Within PBEsol ΔSCF on r²SCAN+rVV10 geometries, a Cl atom (bonded to Si, and to Si of the surface) of intact adsorbed SiMeCl3 on clean NiSi(010) surface (indexed in Pnma with b as the shortest axis) (coverage 0.89 per nm²) (remark: not checked against measurements; the thin slab distorts; the surface is metastable, as it has a lower form; at best metastable, as a reacted form is lower) is found to have a core-level Cl 2p3/2 binding-energy shift (relative to Cl bonded to Si in gaseous SiMeCl3, after adding the adsorbate-free surface's work function) of -1.82 eV.
Within HSE06 hybrid DFT, F_i-P_Si in 4H-SiC (in its lowest form at each charge) (remark: not checked against measurements) is found to have a P_min (q = 0), lowest principal value of the elastic dipole tensor P_ij (P > 0 for expansion) of 7.3 eV, a median of the three elastic dipole tensor eigenvalues for the defect with charge 0 (positive when the crystal tends to expand) of 8.9 eV and a P_1 in the 0 charge state (elastic dipole principal values ordered P_1 ≥ P_2 ≥ P_3, positive for dilatation of the crystal) of 9.8 eV.